{"formula": "near-interface O interstitial in the o-Hf0.5Zr0.5O2(100)/a-SiO2 stack", "case": "0.8 Å into the amorphous SiO2 from interface 2, bonded to 1 O + 1 Si at charge +2, bonded to 1 Hf + 2 Si at charge -2", "xc": "HSE06", "remark": "one site in one model; includes a wider rearrangement of the stack; its rebonding leaves an atom further out short of a bond; this method missed its lab check", "transition level above valence band of orthorhombic Hf0.5Zr0.5O2 (+2/+1) [eV]": 1.33, "transition level below conduction band of orthorhombic Hf0.5Zr0.5O2 (+2/+1) [eV]": 4.24, "transition level above valence band of amorphous SiO2 (+2/+1) [eV]": 1.80, "transition level below conduction band of amorphous SiO2 (+2/+1) [eV]": 5.67}
{"formula": "interstitial O near the interface of orthorhombic Hf0.5Zr0.5O2(100) on amorphous Al2O3", "case": "4.1 Å into the amorphous Al2O3 from interface 1, bonded to 3 Al at charge 0, bonded to 3 Al at charge -2", "xc": "HISS", "remark": "one site in one model; a metastable level in HSE06; its depth differs with its charge; the same calculation in HSE06 missed its lab check", "transition level above valence band of orthorhombic Hf0.5Zr0.5O2 (-1/-2) [eV]": 2.18}